Calculations on PI₅ [P4/nmm, No. 129] with r2SCAN+D3(BJ) (remark: doubtful) yield a DOS within ~0.4 eV of EF of 0.661 states/eV per atom.
With r2SCAN, we obtain for TaMnIr₂ [Pmmm, No. 47] ((001) in-plane biaxial strain of +1.5%) (remark: not the ground state) a DOS within ~0.4 eV of EF of 0.602 states/eV per atom, a spin polarization P close to the Fermi level of 0.83 % and a highest spin magnetic moment among all atomic sites of 3.187 μB.
Calculations on Ca₂Y₃TiO₈ [Cm, No. 8] with PBEsol yield a DOS within ~0.4 eV of EF of 0.161 states/eV per atom.
With PBEsol, we obtain for ordered NiS₀.₅Se₀.₅ [Cmmm, No. 65] a DOS within ~0.4 eV of EF of 0.713 states/eV per atom and a total energy with respect to the P4̄m2-ordered phase of 34.94 meV atom⁻¹.
With r2SCAN, we obtain for Nb₄MoGa [P4/mcc, No. 124] (keeping the Hf₄MoGa lattice) a DOS within ~0.4 eV of EF of 1.119 states/eV per atom, an elastic tensor component C11 of 152.9 GPa, an elastic tensor component C12 of 85.20 GPa, an elastic tensor component C13 of 68.10 GPa, an elastic tensor component C33 of 178.5 GPa and an elastic tensor component C44 of -29.13 GPa.
Calculations on GeTeSe [P3̄m1, No. 164] (keeping the PtTeSe lattice) with rev-vdW-DF2 yield a DOS within ~0.4 eV of EF of 0.536 states/eV per atom.
With TASK, we obtain for MgZrIrCo [P4/nmm, No. 129] a DOS within ~0.4 eV of EF of 0.435 states/eV per atom, a spin polarization P close to the Fermi level of -30.60 % and a highest spin magnetic moment among all atomic sites of 1.396 μB.
Calculations on NbCoNiAl [P4̄3m, No. 215] with PBEsol (remark: doubtful) yield a DOS within ~0.4 eV of EF of 0.776 states/eV per atom.
Calculations on Ba₃Au₂Zn₂P₄ [P3̄m1, No. 164] (P = 6 GPa) with v2-sregTM yield a DOS within ~0.4 eV of EF of 0.186 states/eV per atom.
With optB86b-vdW, we obtain for Rh5CoAl6 [Cmmm] a DOS within ~0.4 eV of EF of 0.356 states/eV per atom.
With PBEsol+SOC, we obtain for Ag₂FeCuAs₂O₈ [P4̄, No. 81] a DOS within ~0.4 eV of EF of 0.329 states/eV per atom, a highest spin magnetic moment among all atomic sites of 3.661 μB and a max. abs. orbital moment on a single atom of 0.016 μB.
Calculations on Li₂TaO₃ [C2/m, No. 12] (Immm ordering) with PBEsol yield a DOS within ~0.4 eV of EF of 0.190 states/eV per atom and a total energy with respect to the C2/m-ordered phase of -19.32 meV atom⁻¹.
Calculations on VPd₅Te [P4/mmm, No. 123] (uniaxially strained by -0.75% along [001]) with PBEsol yield a DOS within ~0.4 eV of EF of 0.902 states/eV per atom, a highest spin magnetic moment among all atomic sites of 1.577 μB, a total energy per atom referenced to zero strain of 0.345 meV atom⁻¹ and a σ (uniaxial, tension positive) of -0.699 GPa.
With TM, we obtain for mu-Ta₇Co₆ a DOS within ~0.4 eV of EF of 1.022 states/eV per atom.
Calculations on Sn3Pb3C4Ge2 [Pmm2] (-3% uniaxial strain along [100], other dimensions held) with PBEsol yield a DOS within ~0.4 eV of EF of 0.191 states/eV per atom, a total energy per atom referenced to zero strain of 9.131 meV atom⁻¹ and a σ (uniaxial, tension positive) of -4.425 GPa.
With PBEsol, we obtain for BaVNiAs₂ [I4̄m2, No. 119] (collinear up-up-down state) a DOS within ~0.4 eV of EF of 0.579 states/eV per atom, a spin polarization P close to the Fermi level of 13.20 %, a highest spin magnetic moment among all atomic sites of 1.119 μB and an energy with respect to the calculation started from parallel spins of 4.566 meV per V atom.
With PBEsol, we obtain for Fe₄Ge [I4/m, No. 87] (parallel spins) a DOS within ~0.4 eV of EF of 0.820 states/eV per atom, a spin polarization P close to the Fermi level of 3.54 % and a highest spin magnetic moment among all atomic sites of 2.086 μB.
Calculations on Ni₂GeS₄ [Fd3̄m, No. 227] ((001) in-plane biaxial strain of -3%) with r2SCAN+SOC yield a DOS within ~0.4 eV of EF of 0.663 states/eV per atom and a mean biaxial stress (tension positive) of -0.398 GPa.
Calculations on WFeB₂ [Pnma, No. 62] (uniaxially strained by -1% along [001]) with r2SCAN yield a DOS within ~0.4 eV of EF of 0.420 states/eV per atom, a total energy per atom referenced to zero strain of 0.939 meV atom⁻¹ and a σ (uniaxial, tension positive) of -3.409 GPa.
With vdW-DF-cx, we obtain for ordered HfSe₀.₅S₀.₅ [P3̄m1, No. 164] a DOS within ~0.4 eV of EF of 0.337 states/eV per atom.
Calculations on CoPt₇ [Fm3̄m, No. 225] (opposite spins on successive (001) layers) with TM yield a DOS within ~0.4 eV of EF of 1.135 states/eV per atom and a highest spin magnetic moment among all atomic sites of 2.193 μB.
Calculations on Au2CuAlTe4 [Fmm2] with PBEsol yield a DOS within ~0.4 eV of EF of 0.489 states/eV per atom.
Calculations on Zr₄TiCrN₆ [C2/m, No. 12] with PBEsol yield a DOS within ~0.4 eV of EF of 0.413 states/eV per atom, a spin polarization P close to the Fermi level of 5.28 % and a highest spin magnetic moment among all atomic sites of 0.644 μB.
Calculations on Ga5B3N7As [P3m1] with rVV10 yield a DOS within ~0.4 eV of EF of 0.110 states/eV per atom.
Calculations on Ti₆RhCu [I4/mmm, No. 139] with r2SCAN yield a DOS within ~0.4 eV of EF of 0.985 states/eV per atom.
With r2SCAN, we obtain for Pd₅AuAgIn₅ [Cm, No. 8] a DOS within ~0.4 eV of EF of 0.342 states/eV per atom.
Calculations on AgBi2F8 [C2/m] with LDA yield a DOS within ~0.4 eV of EF of 0.376 states/eV per atom.
With r2SCAN+rVV10, we obtain for NbSn₄S₈Se₂ [P3m1, No. 156] a DOS within ~0.4 eV of EF of 0.153 states/eV per atom.
Calculations on MnCu₂Zn [P4/mmm, No. 123] with HSE06 yield a DOS within ~0.4 eV of EF of 0.271 states/eV per atom and a highest spin magnetic moment among all atomic sites of 4.176 μB.
With r2SCAN, we obtain for CuRh5Al9 [R3] a DOS within ~0.4 eV of EF of 0.412 states/eV per atom.
Calculations on CoN [Fm3̄m, No. 225] with WC yield a DOS within ~0.4 eV of EF of 1.381 states/eV per atom.
Calculations on MgVN₂ [R3̄m, No. 166] (FM state) with r2SCAN yield a DOS within ~0.4 eV of EF of 0.283 states/eV per atom, a spin polarization P close to the Fermi level of 73.50 % and a highest spin magnetic moment among all atomic sites of 0.893 μB.